Simulation summary

| Compound | Space group | System | Functional | a-axis length [angstrom] | Lattice parameter b [angstrom] | Lattice parameter c [angstrom] | D_calc [g/cm3] | Mean nearest-neighbour distance [angstrom] | Minimum distance from Hg to its nearest neighbors [angstrom] |
|---|---|---|---|---|---|---|---|---|---|
| ordered Pb3Hg0.5Zn0.5Se4 | P2/m | +1.2% (001) biaxial strain | DFT (PBE) | 7.703 | 4.482 | 14.31 | 7.411 | 2.769 | 2.526 |